PBE+D3(BJ) run on CdI2-type TiTe2, cell parameters taken from ZrTe2 finished: N(E) within ~0.2 eV of E_F = 0.486 states/eV per atom, average Fermi velocity = 3.602 10⁵ m/s
PBE run on Ni3Co3Fe2 in Pmmm, +2.4% strain along the [100] axis, no transverse cell relaxation finished: N(E) within ~0.2 eV of E_F = 0.864 states/eV per atom, spin polarisation in the vicinity of the Fermi level = -64.76 %, maximum spin magnetic moment on a single atom = 2.735 μB, strain energy E_s = 4.871 meV/atom, longitudinal stress in uniaxial tension (+) or compression (−) = 5.991 GPa
r2SCAN run on CuAl in P-6m2, +2% strain along the [1-100] axis, no transverse cell relaxation finished: N(E) within ~0.2 eV of E_F = 0.229 states/eV per atom, average Fermi velocity = 8.720 10⁵ m/s
PBE run on In2NAs in P-4m2 finished: N(E) within ~0.2 eV of E_F = 0.144 states/eV per atom
PBE run on Ta2TiC3 in P-3m1 finished: N(E) within ~0.2 eV of E_F = 0.314 states/eV per atom
PBEsol run on NbNF in Cmmm finished: N(E) within ~0.2 eV of E_F = 0.527 states/eV per atom
PBEsol run on ZrSnSe4, sheet, -1.6% biaxial strain in its plane finished: N(E) within ~0.2 eV of E_F = 0.193 states/eV per atom
PBE+D3(BJ) run on VNbSe2Te2 in P-6m2, under 3 GPa pressure finished: N(E) within ~0.2 eV of E_F = 1.111 states/eV per atom, spin polarisation in the vicinity of the Fermi level = -15.59 %, maximum spin magnetic moment on a single atom = 0.626 μB
RPBE run on NbTiZrN3 in Imm2, +0.8% biaxial strain parallel to (001) finished: N(E) within ~0.2 eV of E_F = 0.422 states/eV per atom, strain energy E_s = 2.285 meV/atom, ⟨σ_∥⟩ (tension positive) = 3.735 GPa
PBEsol run on Zr3Sn in Fm-3m, +4.5% uniaxial strain along [111], other dimensions held finished: N(E) within ~0.2 eV of E_F = 1.528 states/eV per atom, average Fermi velocity = 2.068 10⁵ m/s, strain energy E_s = 22.34 meV/atom, longitudinal stress in uniaxial tension (+) or compression (−) = 6.922 GPa
PBEsol run on rock-salt YSb in Fm-3m, on the lattice of YBi finished: N(E) within ~0.2 eV of E_F = 0.148 states/eV per atom, Voigt–Reuss–Hill shear modulus = 32.98 GPa, Hill Young's modulus E_H = 81.53 GPa, elastic modulus C11 = 125.4 GPa, elastic modulus C12 = 14.52 GPa, elastic modulus C44 = 22.97 GPa
PBEsol run on HfZrTi2Si4 in Pm, +3% biaxial strain in the (010) plane finished: N(E) within ~0.2 eV of E_F = 0.344 states/eV per atom, strain energy E_s = 22.96 meV/atom, ⟨σ_∥⟩ (tension positive) = 7.415 GPa
r2SCAN run on MoZrN2 in P-6m2, under biaxial strain of +3% in the (0001) plane, other dimensions fixed finished: N(E) within ~0.2 eV of E_F = 0.199 states/eV per atom, average Fermi velocity = 2.208 10⁵ m/s
SCAN run on Pb3SiC2 in P3m1 finished: N(E) within ~0.2 eV of E_F = 0.289 states/eV per atom
PBEsol run on Mo2WNb2 in I4/mmm, -4.5% strain along the [100] axis, no transverse cell relaxation finished: N(E) within ~0.2 eV of E_F = 0.512 states/eV per atom
revPBE run on GaNaSeTe, two-dimensional structure finished: N(E) within ~0.2 eV of E_F = 1.089 states/eV per atom